DFT results

PBEsol run on MgMnBi2S4Br2 (space group C2/m), (110) surface, 11.1 Å film (remark: not the ground state) finished: VBM depth below vacuum = 4.87 eV
HSE06 run on Br2H2O2PbSr (space group Cm), (010)-oriented surface, 8.1 Å thick layer finished: VBM depth below vacuum = 6.44 eV
HSE06 run on I4MgV, neutral vacant iodine site (next to 2 Mg and 1 V) in a sheet, 36-site supercell finished: VBM depth below vacuum = 4.25 eV
PBEsol run on PtSSn (space group Pca2_1), (100)-oriented surface, 6.1 Å thick layer finished: VBM depth below vacuum = 5.51 eV
vdW-DF3-opt1 run on Ba2INaO6 (space group Fm-3m), (110)-oriented surface, 11.7 Å thick layer finished: VBM depth below vacuum = 5.80 eV
TASK run on CuGeNO (space group Pmc2_1), (010)-oriented surface, 13.5 Å thick layer finished: VBM depth below vacuum = 5.24 eV
HSE06 run on CaP4 (space group P2_1/c), (010)-oriented surface, 12.9 Å thick layer finished: VBM depth below vacuum = 4.79 eV
MS0 run on Pb2SeSnTe2 (space group P3m1), (11-20)-oriented surface, 4.4 Å thick layer finished: VBM depth below vacuum = 4.82 eV
PBEsol run on BrSbSr2 (space group R-3m), (11-20)-oriented surface, 7.1 Å thick layer finished: VBM depth below vacuum = 3.56 eV
TASK run on GeSi3 (space group I-42d), (110)-oriented surface, hydrogen-terminated film, 7.8 Å thick finished: VBM depth below vacuum = 4.75 eV
HISS run on C2CsK (space group Pnma), (010)-oriented surface, 14.6 Å thick layer finished: VBM depth below vacuum = 4.56 eV
HISS run on AsP (space group P3m1), two-dimensional (2D) nanosheet, 4 monolayers (remark: doubtful: this k-mesh is coarse for a metal) finished: VBM depth below vacuum = 6.08 eV
r2SCAN+rVV10 run on CaSiZn (space group P6_3/mmc), (11-20)-oriented surface, 4.2 Å thick layer finished: VBM depth below vacuum = 3.35 eV
HSE06 run on GaO3Si (space group P-31m), (11-20)-oriented surface, 4.7 Å thick layer (remark: doubtful: the cells may differ in a second way, such as a distortion that only some of them made, so their differences needn't come from the stated change) finished: VBM depth below vacuum = 7.87 eV
r2SCAN+rVV10 run on LiCrGe2O6 (space group C2/c), (010) surface, 8.5 Å film finished: VBM depth below vacuum = 5.45 eV
PBEsol run on FeAsSe (space group P21/c), (100) surface, 10.7 Å film finished: VBM depth below vacuum = 4.91 eV
HSE06 run on BiO5RbSr2 (space group Immm), (100)-oriented surface, 6.3 Å thick layer finished: VBM depth below vacuum = 5.08 eV
HLE16 run on CdAt2 (space group P-3m1), sheet, 3 layers finished: VBM depth below vacuum = 7.38 eV
PBEsol run on PtSSe3Zr, two-dimensional (2D) nanosheet (remark: doubtful) finished: VBM depth below vacuum = 5.38 eV
HSE06@PBE run on Al6Se5Te, two-dimensional (2D) nanosheet finished: VBM depth below vacuum = 5.65 eV
HISS run on β-cobalt(II) pyroarsenate, (110)-oriented surface, 5.0 Å thick layer finished: VBM depth below vacuum = 8.81 eV
mBEEF run on Hg2STe2Zn (space group I-4m2), (100)-oriented surface, 10.9 Å thick layer finished: VBM depth below vacuum = 5.36 eV
PBEsol+D3 run on InSiTe3 (space group P-31m), two-dimensional (2D) nanosheet, 2 monolayers finished: VBM depth below vacuum = 5.16 eV
rVV10 run on SbSeCl (space group P3m1), sheet, 2 layers (remark: doubtful) finished: VBM depth below vacuum = 5.25 eV